Computed values

monoclinic Cd₄PdZnPt₆Y₄ in Cm, monoclinic / PET-MAD-S 1.6 (machine-learned potential) / formation energy -0.89 eV atom⁻¹
trigonal ZnS in P3m1, trigonal, germanium replacing zinc (Ge_{Zn}) (site 2 of 8), doped with 4.17% germanium / r2SCAN+rVV10 / computed max. energy gap near E_F 1.671 eV / computed E_gap (HOMO-LUMO) 1.671 eV; vs observed: undoped ZnS (sphalerite, F-43m): band gap 3.6 eV